Calculated properties

At the DFT (r2SCAN) level, Zr2TiZn5 in I4/mmm, no. 139 shows a real part ε1 of the complex permittivity for 633 nm light of -1.3 and an imaginary permittivity ε″ at 633 nm of 22.